Calculated properties

RPBE//r2SCAN+rVV10 predicts that the ligand transfer F* + B(OCH3)3 → OCH3* + BF(OCH3)2, which hands OCH3 to a top Si atom (originally bonded to 3 O and 1 F) on SiO2(101) (α-cristobalite) with 4.9 F nm⁻² (1.63 nm² supercell) (remark: r2SCAN+rVV10 missed its lab check on barriers) has an activation barrier (from the adsorbed state) of 1.17 eV, a transition-state energy (relative to the separated reactants) of 1.63 eV, a reverse barrier (from the adsorbed products) of 1.19 eV and an overall barrier (largest rise from any state to a later one, desorption included) of 1.63 eV.